Calculated properties

With optB88-vdW//rev-vdW-DF2, we obtain for an adlayer of Cp on Al/Rh-terminated RhAl(110) (1.77 nm² cell) (remark: not checked against measurements) an integral formation energy per adsorbate at 4.0 nm⁻², CH4(g)/H2(g) references of 5.28 eV.

Calculations on the gas-phase dissociation Te(NMe2)(OH) → Te(OH) + NMe2 with PBE0-D3(BJ)//ωB97X-D3(BJ) (remark: not checked against measurements) yield a bond dissociation energy (BDE) at 0 K of 1.90 eV.

Calculations on the reaction N-H* + hexyne → N-(hexyne·H)* (hexyne = 3-hexyne) on β-phase Si3N4(0001) covered by 6.0 OH and 6.0 NH per nm² (surface cell area 1.50 nm², p = 10 Pa) with transition-state theory on r2SCAN+rVV10 (remark: this method missed its lab check on sticking probabilities; a higher saddle may lie on the way; an unconfirmed saddle; the slab has a lower form; with estimated vibrations) yield a log₁₀ of the net reaction rate per surface site (s⁻¹) at 150 °C, side reactions ignored of -37.2, a log₁₀ of the net reaction rate per surface site (s⁻¹) at 250 °C, side reactions ignored of -30.1, a log₁₀ of the net reaction rate per surface site (s⁻¹) at 350 °C, side reactions ignored of -25.3 and a log₁₀ of the net reaction rate per surface site (s⁻¹) at 450 °C, side reactions ignored of -21.8.

Calculations on an fcc Cu bicrystal with substitutional Te at its Σ5 (310)[001] symmetric tilt boundary (uniaxial tensile strain along the GB normal at 0 K with fixed transverse dimensions, one tellurium atom per 0.20 nm² of GB, bicrystal of 40 sites, 3.6 Å wide at its narrowest, 12 Å between GBs) with DFT-PBEsol (remark: not checked against measurements; usually a few % past an instability) yield an ideal tensile strength (ITS, max. normal stress) of 12.4 GPa.

Calculations on a free pair of neutral rubidium and tellurium atoms (state: lowest found, energy reference: free atoms) with scalar-relativistic Hartree-Fock (remark: not checked against measurements) yield a pair interaction energy at an interatomic distance of 1.3 Å of 83.82 eV, a pair interaction energy at an interatomic distance of 1.4 Å of 59.03 eV, a pair interaction energy at an interatomic distance of 1.5 Å of 41.75 eV, a pair interaction energy at an interatomic distance of 1.6 Å of 29.77 eV, a pair interaction energy at an interatomic distance of 1.8 Å of 15.69 eV and a pair interaction energy at an interatomic distance of 2 Å of 8.301 eV.

With DFT (r2SCAN), we obtain for the Al-rich antiphase boundary on (1 0 0) with displacement vector 1/2[1 -1 0] in L12 Al3Lu a r_max of the interstitial voids (to the nearest nucleus) of 2.08 Å.

Calculations on a single Au adatom on a pseudomorphic Au overlayer one atomic layer thick on W(110) with r2SCAN+rVV10 (remark: this method missed its lab check on metal adatoms; the added element's arrangement is assumed) yield an adsorption energy relative to the free atom (negative = bound) of -3.308 eV.

Calculations on an In atom (bonded to 5 O; 3.04 Å from the defect) at interstitial H (charge +1; as a hydroxyl; nearest metals Ga at 2.6 Å, In at 2.6 Å, In at 2.6 Å, In at 3.0 Å and Zn at 3.2 Å) in amorphous mixed oxide of indium, gallium and zinc in the atomic proportions 3:1:1 with DFT (r2SCAN) (remark: such values missed their lab check, which had only other elements; a learned potential made the glass) yield a ¹¹⁵In NMR quadrupolar coupling parameter C_Q of 275 MHz and an EFG asymmetry parameter η of 0.35.

With RPBE on r2SCAN geometries, we obtain for Ga substituting for Ir at the unstable stacking fault for 1/6[11-2] slip on (111) in Ir (Fm-3m) (remark: not checked against measurements) a segregation energy at the site closest to the fault plane (negative = bound) of -0.179 eV.

Calculations on decomposition of surface-bound SiCl3OH to SiCl3* and OH* on Ru/Si-terminated CsCl-type RuSi (110) with harmonic transition-state theory on rev-vdW-DF2 (remark: this method missed its lab check on barriers; DFT didn't follow the whole path) yield a lg(k_fwd/s⁻¹) at 200 °C of 4.7, a lg(k_fwd/s⁻¹) at 300 °C of 6.0, a lg(k_fwd/s⁻¹) at 400 °C of 7.0, a log10 of the reverse reaction rate per site in s⁻¹ at unit coverages and 300 °C of 2.1 and a common logarithm of the reaction probability per molecule striking the surface from the gas at 300 °C of -6.5.

With B2GP-PLYP-D3(BJ)//ωB97X-D3(BJ), we obtain for gaseous TeEt2 (name: diethyltellurium) (remark: not checked against measurements) a first vertical ionization energy of 7.60 eV and an adiabatic ionisation energy of 7.56 eV.

Calculations on Cl on Al's site in Nb3Al (Pm-3n) with PBEsol + defect scattering theory (remark: not checked against measurements; the lattice has imaginary phonons in one or more functionals; may not be converged with the cell's size; may depend on the cell's size) yield a residual resistivity per atomic percent in the dilute limit of 51.8 μΩ cm per at.%.

Calculations on the gas-phase dissociative ionization e⁻ + V(O)Me2 → VMe2⁺ (rearranged) + O + 2 e⁻ with CCSD(T)//ωB97X-D3(BJ) (remark: not checked against measurements; a large triples correction) yield a thermochemical threshold Eth(0 K) of 13.51 eV.

With transition-state theory on r2SCAN+rVV10, we obtain for one CO2 molecule in OSG (SiCOH) with a Si-CH2-Si to Si-O-Si ratio of 1:3 (Si32C16O48H32 cell) (remark: not checked against measurements; the glass is a bond-switching model; uncertain by an order of magnitude or more; a real film may be far more permeable; in some cells a lower path may be missing) a 5-cell median of log₁₀ permeability at 200 °C in the dilute limit, with permeability in mol·m/(m²·s·Pa) of -19.4 and a 5-cell median of log₁₀ permeability at 400 °C in the dilute limit, with permeability in mol·m/(m²·s·Pa) of -18.1.

With ωB97X-D3(BJ), we obtain for the product complex of the gas-phase ligand exchange RuCl2(CO)3 + BH3 → RuHCl(CO)3 + BH2Cl (singlet) a B-Cl internuclear distance for the bond formed in going from reactants to products of 1.95 Å and a Mayer bond order of the B–Cl bond formed in the reaction of 0.75.

With DFT (r2SCAN), we obtain for an O atom (bonded to 1 In and 2 Ga; 3.36 Å from the defect) at an O vacancy (charge +2; the missing O was bonded to 2 In and 1 Ga; nearest metals Ga at 1.7 Å, In at 2.5 Å, In at 2.7 Å, Zn at 3.1 Å and In at 3.4 Å) in underdense amorphous InGaZnO4 of density 4.75 g/cm³ (remark: not checked against measurements; a learned potential made the glass; without the cell's charged background, about 0.2 eV higher per unit of positive charge; with the core hole its sign may differ) an O 1s XPS binding energy shift (initial-state approximation) referenced to the mean of all O sites in the defect-free film of 0.27 eV and a defect-induced initial-state shift in the O 1s binding energy of the same atom of 0.20 eV.